Simulation summary

Pt (Fm-3m) by GFN1-xTB (tight binding) -> elastic tensor component C<sub>11</sub> 198.4 GPa, elastic tensor component C<sub>12</sub> 191.2 GPa, elastic tensor component C<sub>44</sub> -24.17 GPa [measured: C11 347 GPa (cubic, single crystal, 298 K), C12 251 GPa (cubic, single crystal, 298 K), C44 76.5 GPa (single crystal, 300 K)]
lithium niobium osmium sulfide Li<sub>2</sub>NbOsS<sub>6</sub> (R3) by SevenNet-0 (machine-learned potential) -> elastic tensor component C<sub>11</sub> 51.24 GPa, elastic tensor component C<sub>12</sub> 17.53 GPa, elastic tensor component C<sub>13</sub> 5.60 GPa, elastic tensor component C<sub>33</sub> 36.14 GPa, elastic tensor component C<sub>44</sub> -10.46 GPa
cadmium magnesium arsenide CdMg<sub>2</sub>As<sub>2</sub> (P-3m1) by MACE-MPA-0+D3(BJ) (machine-learned potential) (remark: doubtful: the cell is unstable against strain in DFT) -> elastic tensor component C<sub>11</sub> 80.75 GPa, elastic tensor component C<sub>12</sub> 67.05 GPa, elastic tensor component C<sub>13</sub> 43.17 GPa, elastic tensor component C<sub>33</sub> 83.77 GPa, elastic tensor component C<sub>44</sub> 3.44 GPa
B2 TiRh (Pm-3m) by r2SCAN meta-GGA (remark: doubtful: the cell is unstable against strain in DFT) -> elastic tensor component C<sub>11</sub> 144.9 GPa, elastic tensor component C<sub>12</sub> 232.6 GPa, elastic tensor component C<sub>44</sub> 59.88 GPa
Sn<sub>2</sub>CO<sub>2</sub> (I-4m2) by PBE+D3(BJ) (remark: doubtful: the cell is unstable against strain in DFT) -> elastic tensor component C<sub>11</sub> 218.1 GPa, elastic tensor component C<sub>12</sub> 55.28 GPa, elastic tensor component C<sub>13</sub> 46.06 GPa, elastic tensor component C<sub>33</sub> 98.13 GPa, elastic tensor component C<sub>44</sub> -46.15 GPa
ZnSnSeTe (R3m) by SevenNet-l3i5 (machine-learned potential) (remark: doubtful: it relaxed to a cell whose proportions differ from the given one's by over 8%) -> elastic tensor component C<sub>11</sub> 21.61 GPa, elastic tensor component C<sub>12</sub> 45.21 GPa, elastic tensor component C<sub>13</sub> 3.12 GPa, elastic tensor component C<sub>33</sub> 12.46 GPa, elastic tensor component C<sub>44</sub> -13.51 GPa
LiNbSe3 (R3c) by DFT (PBE) (remark: doubtful: the cell is unstable against strain in DFT) -> elastic tensor component C<sub>11</sub> 65.14 GPa, elastic tensor component C<sub>12</sub> 26.96 GPa, elastic tensor component C<sub>13</sub> 23.87 GPa, elastic tensor component C<sub>33</sub> 61.68 GPa, elastic tensor component C<sub>44</sub> -23.94 GPa
CsN3 (P4/mmm) by PET-OMAD-S (machine-learned potential) -> elastic tensor component C<sub>11</sub> 25.76 GPa, elastic tensor component C<sub>12</sub> 10.23 GPa, elastic tensor component C<sub>13</sub> 12.05 GPa, elastic tensor component C<sub>33</sub> 48.77 GPa, elastic tensor component C<sub>44</sub> 0.16 GPa
scandium gallium nitride ScGaN<sub>2</sub> (R-3m), lattice parameters set to ScInN<sub>2</sub> values by DFT (PBE) -> elastic tensor component C<sub>11</sub> 239.6 GPa, elastic tensor component C<sub>12</sub> 57.87 GPa, elastic tensor component C<sub>13</sub> 2.86 GPa, elastic tensor component C<sub>33</sub> 278.3 GPa, elastic tensor component C<sub>44</sub> 13.92 GPa
PbCdTe2 (P3m1) by SevenNet-l3i5 (machine-learned potential) -> elastic tensor component C<sub>11</sub> 35.30 GPa, elastic tensor component C<sub>12</sub> 21.53 GPa, elastic tensor component C<sub>13</sub> 20.47 GPa, elastic tensor component C<sub>33</sub> 44.27 GPa, elastic tensor component C<sub>44</sub> 0.35 GPa
HfSiC2 (P3m1) by PET-OMat-S (machine-learned potential) -> elastic tensor component C<sub>11</sub> 288.1 GPa, elastic tensor component C<sub>12</sub> 96.55 GPa, elastic tensor component C<sub>13</sub> 89.07 GPa, elastic tensor component C<sub>33</sub> 352.7 GPa, elastic tensor component C<sub>44</sub> -30.21 GPa
Mg-Cu-Cd compound Mg<sub>2</sub>CuCd (Fm-3m), lattice parameters set to Mg<sub>2</sub>AuCd values by SevenNet-0 (machine-learned potential) -> elastic tensor component C<sub>11</sub> 43.62 GPa, elastic tensor component C<sub>12</sub> 43.95 GPa, elastic tensor component C<sub>44</sub> 16.88 GPa